Computed values

According to r²SCAN, Bi1 Br1 Ca1 Se2 in C2/m (under biaxial strain of +0.75% in the (001) plane) has a unit-cell edge length a of 14.05 Å, a unit-cell edge length b of 4.208 Å, a unit-cell parameter c of 10.52 Å, a density of 5.205 g/cm^3, a mean nearest-neighbor separation of 2.811 Å and a shortest Se nearest-neighbour distance of 2.717 Å.

At the SG4 level, Hf1 Ir8 in I4/mmm shows a calculated band gap of 0.00 eV.

At the r²SCAN level, TiCoSi in P-62m (+1.5% shear strain between [11-20] and [0001]) shows a density of electronic states g(E) within roughly 0.2 eV on either side of the Fermi level of 0.656 states/eV per atom, an elastic strain energy of 1.253 meV/atom and a τ of 2.091 GPa.

At the PET-OMat-S (machine-learned potential) level, Ti2FeIr2CuGa2 in I-4 shows a V/N of 13.8 A^3/atom.

At the PBEsol level, Ge2 Ru4 Si2 Ti1 Zr2 in Immm shows a K$_{0}$ of 196 GPa.

At the PBEsol+DMFT level, O8 Sb1 Ti3 Zn2 in R$\bar{3}$m (under biaxial strain of +1% in the (10$\bar{1}$0) plane) shows a largest screened d-shell local moment in the paramagnetic phase of 0.347 Bohr magnetons, a max. d-shell μ$_{inst}$ of 1.341 Bohr magnetons and a quasi-particle mass in units of the bare band mass of 1.588.

At the PBEsol level, MgSc2GeN4 in I-42m shows a V/N of 13.1 A^3/atom.

According to PBEsol+DMFT, C1 N1 Ti1 Zr1 in R3m has a largest screened d-shell local moment in the paramagnetic phase of 0.039 Bohr magnetons, a max. d-shell μ$_{inst}$ of 1.471 Bohr magnetons and a quasi-particle mass in units of the bare band mass of 1.079.